DFT results

Task: estimate the r2SCAN meta-GGA result for C54 TiSi2 with Sb substituted on Si sites at the (113) twin boundary (substituting for Si 2.1 Å from the boundary plane, one solute atom per 0.72 nm², with a the shortest axis and c the longest) (remark: not checked against measurements).
Answer: bulk-to-segregation-site energy difference for the solute, substitutional in bulk TiSi2 as reference (negative = exothermic segregation) -0.23 eV